Task: estimate the PBE result for NbS3 in P-1 (no spin).
Answer: density 3.58 g/cm³ and cohesive energy 4.84 eV/atom
In the lab, NbS3 (distorted ZrSe3 type, P-1) shows a density of 4.143 g/cm³.

Task: estimate the r²SCAN result for rhombohedral CuMg₂O₂F in R-3m, #166.
Answer: density 3.44 g/cm³ and cohesive energy 4.77 eV/atom

Task: estimate the r²SCAN result for tetragonal NaHf₄Os₃Au₂ in P4/mmm, #123.
Answer: density 15.38 g/cm³, energy above competing phases 48 meV/atom, cohesive energy 6.38 eV/atom and states at Fermi level 0.32 per eV per atom

Task: estimate the r2SCAN+rVV10 result for hexagonal SrCu in P6₃/mmc, #194.
Answer: density 4.10 g/cm³, energy above competing phases -25 meV/atom, cohesive energy 3.09 eV/atom and states at Fermi level 0.50 per eV per atom

Task: estimate the r2SCAN+rVV10 result for hexagonal BaAuAl in P6₃/mmc, #194.
Answer: density 6.91 g/cm³, energy above competing phases 127 meV/atom, cohesive energy 3.81 eV/atom and states at Fermi level 0.79 per eV per atom

Task: estimate the rev-vdW-DF2 result for rhombohedral FrSbO₃ in R-3, #148.
Answer: density 5.89 g/cm³ and energy above competing phases -12 meV/atom

Q: What does PBE give for tetragonal SrNi₂Ge₂ in I4/mmm, #139?
A: The density is 6.38 g/cm³, the energy above competing phases is -25 meV/atom, the cohesive energy is 4.23 eV/atom and the states at Fermi level is 0.65 per eV per atom.

Task: estimate the r²SCAN result for monoclinic KBF₄ in P2₁/m, #11.
Answer: density 2.57 g/cm³, energy above competing phases 10 meV/atom and cohesive energy 5.00 eV/atom
In the lab, KBF4 (orthorhombic, Pnma) shows a density of 2.505 g/cm³ (298 K).

Q: What does r2SCAN+rVV10 give for orthorhombic Rb₂Sn₂O₃ in Pmn2₁, #31?
A: The density is 4.48 g/cm³, the energy above competing phases is 35 meV/atom and the cohesive energy is 4.03 eV/atom.

Q: What does r²SCAN give for tetragonal Ra₂BaZrO₅ in P4/mmm, #123?
A: The density is 7.42 g/cm³ and the cohesive energy is 5.90 eV/atom.

Q: What does r2SCAN+rVV10 give for rhombohedral YInF₆ in R-3, #148?
A: The density is 4.30 g/cm³, the energy above competing phases is 82 meV/atom and the cohesive energy is 5.15 eV/atom.

Task: estimate the r²SCAN result for tetragonal NdMnPO in P4/nmm, #129.
Answer: density 5.84 g/cm³ and energy above competing phases -116 meV/atom

Task: estimate the r²SCAN result for orthorhombic Ni₂RuZnGa₂ in Cmmm, #65.
Answer: density 9.41 g/cm³, cohesive energy 4.12 eV/atom and states at Fermi level 0.29 per eV per atom

Q: What does r2SCAN+rVV10 give for monoclinic Li₅NpO₆ in C2/m, #12?
A: The density is 5.45 g/cm³, the energy above competing phases is -16 meV/atom and the cohesive energy is 4.99 eV/atom.

Task: estimate the r²SCAN result for tetragonal Ta₄WC₅ in I4/m, #87.
Answer: density 14.67 g/cm³, energy above competing phases 91 meV/atom, cohesive energy 8.28 eV/atom and states at Fermi level 0.33 per eV per atom

Task: estimate the r²SCAN result for La2Ni2Zn in Immm.
Answer: density 7.52 g/cm³, energy above competing phases 2 meV/atom, cohesive energy 4.05 eV/atom and states at Fermi level 0.77 per eV per atom